DFT results

Our DFT code (r²SCAN) gives C-doped GaAs–40% AlAs (doping level 10^18.2 cm⁻³) annealed at 400 °C after growth at 500 °C in 10^−1 bar of hydrogen at anion share 0.2 a log10 of the hole concentration in cm⁻³ of 18.07, an acceptor ionisation energy of 0.0357 eV, a log10 of the compensating charge concentration in cm⁻³ of 15.26 and a thermodynamic supersaturation of 1.12 eV. VASP (PBEsol with hybrid band edges) gives cubic (3C) SiC with aluminum doping of 10^20.4 cm⁻³, annealed at 1200 °C after growth at 2000 °C, an anion share of 1 and a hydrogen pressure of 10^−1 bar (remark: hydrogen from H2 or its compound with the anion, whichever gives it the lower chemical potential) a log10 of the hole concentration in cm⁻³ of 20.37, an acceptor ionisation energy of 0.0839 eV and a thermodynamic supersaturation of 0.339 eV. VASP (PBEsol) gives CuGaSe2:P (N_P = 10^16.5 cm⁻³, T_growth = 350 °C, anion share = 1, Cu share = 1) a log10 of the hole concentration in cm⁻³ of 20.65, an acceptor ionisation energy of 0.0408 eV, a log10 of the compensating charge concentration in cm⁻³ of 16.9 and a thermodynamic supersaturation of 0.0255 eV. VASP (PBEsol) predicts that diamond (C) synthesized at 1700 °C with boron doping at a level of 10^20 cm⁻³ has a log10 of the hole concentration in cm⁻³ of 19.42, a log₁₀(solubility/cm⁻³) of 20.32 and a thermodynamic supersaturation of -0.314 eV. HSE06 defect energies in mass action gives a 4H-SiC crystal grown at 1400 °C (anion share 1) with Al incorporated at 10^17.5 cm⁻³ a log10 of the hole concentration in cm⁻³ of 16.71 and a thermodynamic supersaturation of -1.00 eV. VASP (PBEsol with hybrid band edges) predicts that 600 °C-annealed ZnSe with a ZnS content of 38% and nitrogen doping of 10^15.6 cm⁻³ (growth conditions: 600 °C, anion share 0.35, 10^0 bar hydrogen) (remark: hydrogen from H2 or its compound with the anion, whichever gives it the lower chemical potential) has a log10 of the hole concentration in cm⁻³ of 15.55, a log10 of the compensating charge concentration in cm⁻³ of 13.08 and a thermodynamic supersaturation of -0.258 eV. VASP (PBEsol with hybrid band edges) gives Ge:Ga (N_Ga = 10^20.15 cm⁻³, T_growth = 780 °C) a log10 of the hole concentration in cm⁻³ of 20.15, an acceptor ionisation energy of 0.00817 eV, a log10 of the compensating charge concentration in cm⁻³ of 13.4, a log₁₀(solubility/cm⁻³) of 20.57 and a thermodynamic supersaturation of -0.280 eV. HSE (33% exact exchange) defect energies in mass action predicts that zinc-doped GaSb with a dopant concentration of 10^17.8 cm⁻³, annealed at 400 °C after growth at 400 °C, an anion share of 0.6 and a hydrogen partial pressure of 10^−1 bar has a log10 of the hole concentration in cm⁻³ of 17.80, a log₁₀(solubility/cm⁻³) of 20.28 and a thermodynamic supersaturation of -0.801 eV. Our DFT code (r²SCAN) predicts that 675 °C-annealed WS2 with a MoS2 content of 25% and tantalum doping of 10^16.8 cm⁻³ (growth conditions: 800 °C, anion share 1, 10^−4 bar hydrogen) (remark: hydrogen from H2 or its compound with the anion, whichever gives it the lower chemical potential) has a log10 of the hole concentration in cm⁻³ of 16.65 and a thermodynamic supersaturation of -1.26 eV. HSE (33% exact exchange) defect energies in mass action gives CuI, doped with 10^16.5 cm⁻³ Na, grown at 340 °C with anion share 0.75 a log10 of the hole concentration in cm⁻³ of 20.11, a log10 of the compensating charge concentration in cm⁻³ of 13.75, a log₁₀(solubility/cm⁻³) of 14.53 and a thermodynamic supersaturation of 0.240 eV. Our DFT code (r²SCAN) predicts that SnSe:Na ([Na] = 10^19.55 cm⁻³, growth temperature 300 °C, anion share 1) has a log10 of the hole concentration in cm⁻³ of 19.61, an acceptor ionisation energy of 0.00104 eV, a log10 of the compensating charge concentration in cm⁻³ of 12.02 and a thermodynamic supersaturation of -0.0982 eV. VASP (PBEsol) gives beryllium-doped GaAs with a dopant concentration of 10^18.2 cm⁻³, annealed at 400 °C after growth at 550 °C, an anion share of 0.55 and a hydrogen partial pressure of 10^−1 bar a log10 of the hole concentration in cm⁻³ of 18.20, an acceptor ionisation energy of 0.0202 eV and a thermodynamic supersaturation of -0.775 eV. VASP (PBEsol) gives carbon-doped BP with a dopant concentration of 10^17.11 cm⁻³, annealed at 700 °C after growth at 1050 °C, an anion share of 0 and a hydrogen pressure of 10^−1 bar a log10 of the hole concentration in cm⁻³ of 17.06, an acceptor ionisation energy of 0.0616 eV, a log10 of the compensating charge concentration in cm⁻³ of 14.85 and a thermodynamic supersaturation of -0.219 eV. VASP (PBEsol with hybrid band edges) gives WS2:Nb ([Nb] = 10^17.6 cm⁻³, growth temperature 700 °C, anion share 0.6) a log10 of the hole concentration in cm⁻³ of 16.70 and a thermodynamic supersaturation of -0.907 eV. Our DFT code (r²SCAN) gives SnS:Tl ([Tl] = 10^20.4 cm⁻³, growth temperature 700 °C, anion share 1) a log10 of the hole concentration in cm⁻³ of 20.53, a log10 of the compensating charge concentration in cm⁻³ of 17.18, a log₁₀(solubility/cm⁻³) of 20.64 and a thermodynamic supersaturation of -0.100 eV. Our DFT code (r²SCAN) gives GaSb:Be ([Be] = 10^17.3 cm⁻³, growth temperature 500 °C, anion share 0.7) a log10 of the hole concentration in cm⁻³ of 17.47, a log₁₀(solubility/cm⁻³) of 20.36 and a thermodynamic supersaturation of -0.851 eV. Our DFT code (r²SCAN) gives 500 °C-annealed GaAs with a GaP content of 50% and magnesium doping of 10^18.9 cm⁻³ (growth conditions: 1000 °C, anion share 0.8, 10^−2 bar hydrogen) a log10 of the hole concentration in cm⁻³ of 18.90, a log₁₀(solubility/cm⁻³) of 19.69 and a thermodynamic supersaturation of -0.388 eV. HSE06 defect energies with mass action gives MoTe2:Nb ([Nb] = 10^19.8 cm⁻³, growth temperature 550 °C, anion share 0.7) a log10 of the hole concentration in cm⁻³ of 19.22 and a thermodynamic supersaturation of -0.342 eV. VASP (PBEsol with hybrid band edges) gives GaAs with 8% GaSb, doped with 10^19.35 cm⁻³ Zn, grown at 500 °C with anion share 0.6 and 10^−1 bar of hydrogen, annealed at 400 °C a log10 of the hole concentration in cm⁻³ of 19.35, an acceptor ionisation energy of 0.0214 eV, a log10 of the compensating charge concentration in cm⁻³ of 16.43 and a thermodynamic supersaturation of -0.0229 eV. Our DFT code (r²SCAN) predicts that 550 °C-annealed GaP with a GaAs content of 30% and zinc doping of 10^18.7 cm⁻³ (growth conditions: 1000 °C, anion share 0.8, 10^−1 bar hydrogen) has a log10 of the hole concentration in cm⁻³ of 18.67, an acceptor ionisation energy of 0.0368 eV and a thermodynamic supersaturation of -0.801 eV. VASP (PBEsol) predicts that GaP:Be ([Be] = 10^19.6 cm⁻³, growth temperature 1000 °C, anion share 0.5) has a log10 of the hole concentration in cm⁻³ of 19.60, an acceptor ionisation energy of 0.0392 eV, a log10 of the compensating charge concentration in cm⁻³ of 14.78 and a thermodynamic supersaturation of -0.448 eV. VASP (PBEsol with hybrid band edges) predicts that CuBr with 50% CuI, doped with 10^16.4 cm⁻³ Zn and 10^18.4 cm⁻³ Ag, grown at 200 °C with anion share 1 and 10^−3 bar of hydrogen, annealed at 200 °C (remark: hydrogen from H2 or its compound with the anion, whichever gives it the lower chemical potential) has a log10 of the hole concentration in cm⁻³ of 18.18 and a log10 of the compensating charge concentration in cm⁻³ of 17.38. VASP (PBEsol with hybrid band edges) predicts that SnS, doped with 10^18.75 cm⁻³ Tl, grown at 300 °C with anion share 1 has a log10 of the hole concentration in cm⁻³ of 18.77 and a thermodynamic supersaturation of -0.311 eV. HSE (33% exact exchange) defect energies in mass action predicts that CuI–CuBr mixed crystal with 20% CuBr and Li impurities at a density of 10^16.5 cm⁻³ (growth conditions: 350 °C, anion share 1) has a log10 of the hole concentration in cm⁻³ of 20.66 and a log10 of the compensating charge concentration in cm⁻³ of 13.5. HSE (33% exact exchange) defect energies in mass action predicts that GaAs:Zn ([Zn] = 10^20.64 cm⁻³, growth temperature 1000 °C, anion share 0.7) has a log10 of the hole concentration in cm⁻³ of 20.50, a log10 of the compensating charge concentration in cm⁻³ of 19.73, a log₁₀(solubility/cm⁻³) of 20.35 and a thermodynamic supersaturation of 0.123 eV. Our DFT code (r²SCAN) predicts that Cd- and O-doped GaSe (N_Cd = 10^16.6 cm⁻³, N_O = 10^16 cm⁻³, T_growth = 900 °C, anion share = 1) has a log10 of the hole concentration in cm⁻³ of 16.44, a log10 of the compensating charge concentration in cm⁻³ of 14 and a thermodynamic supersaturation of -0.406 eV. VASP (PBEsol) gives Cu2O:N ([N] = 10^17.7 cm⁻³, growth temperature 625 °C, anion share 1) a log10 of the hole concentration in cm⁻³ of 20.31. Our DFT code (r²SCAN) predicts that SnSe:Tl ([Tl] = 10^17 cm⁻³, growth temperature 300 °C, anion share 1) has a log10 of the hole concentration in cm⁻³ of 19.36, a log₁₀(solubility/cm⁻³) of 20.35 and a thermodynamic supersaturation of -0.574 eV. Our DFT code (r²SCAN) predicts that GaAs–GaSb mixed crystal with 45% GaSb and Be impurities at a density of 10^19.62 cm⁻³ (growth conditions: 700 °C, anion share 0.59) has a log10 of the hole concentration in cm⁻³ of 19.62, a log₁₀(solubility/cm⁻³) of 20.55 and a thermodynamic supersaturation of -0.477 eV. VASP (PBEsol with hybrid band edges) gives Si with 10% Ge, doped with 10^17.1 cm⁻³ Ga, grown at 450 °C with 10^−4 bar of hydrogen a log10 of the hole concentration in cm⁻³ of 17.07, an acceptor ionisation energy of 0.0396 eV and a thermodynamic supersaturation of -0.258 eV. HSE (25% exact exchange in Si, 33% in Ge) defect energies with mass action predicts that Si, doped with 10^19.8 cm⁻³ Ga, grown at 1100 °C has a log10 of the hole concentration in cm⁻³ of 19.80, a log10 of the compensating charge concentration in cm⁻³ of 13.64 and a thermodynamic supersaturation of -0.0542 eV. Our DFT code (r²SCAN) gives MoS2, doped with 10^20.5 cm⁻³ Nb, grown at 1100 °C with anion share 0.85 a log10 of the hole concentration in cm⁻³ of 20.50, an acceptor ionisation energy of 0.0980 eV, a log₁₀(solubility/cm⁻³) of 20.89 and a thermodynamic supersaturation of -0.293 eV.